DFT results

Calculations on a neutral Vac<sub>Pd</sub> center in Pd<sub>3</sub>Te<sub>8</sub> (R-3) (supercell size: 33 atoms, chemical potential limit: Pd-rich) with HSE06 (remark: doubtful: it includes the strain energy of another functional's geometry) yield an E<sub>form</sub> of 1.63 eV.
Calculations on a neutral Mg<sub>Sr</sub> center (next to 12 Ag, 3 Mg and 1 Sr) in Sr<sub>3</sub>MgAg<sub>8</sub> (Cm) (36-atom supercell, referenced to the pure elements) with HSE06 (remark: doubtful: it includes the strain energy of another functional's geometry) yield an E<sub>form</sub> of 0.15 eV.